When the surface reaction cyclo[CH(SiCl2)CHCHCHCH]* → cyclo[CH(SiCl)CHCHCHCH]* + Cl* on a CsCl-type RuSi(110) surface terminated by both Ru and Si is calculated with rev-vdW-DF2, the length of the breaking Cl-Si bond in the transition state is 2.88 Å, the magnitude of the TS imaginary frequency with the slab atoms held fixed is 67 1/cm, the Bader charge on the adsorbate in the transition state (net) is -0.37 e and the ΔE_ZPE‡ for the forward reaction is -0.02 eV.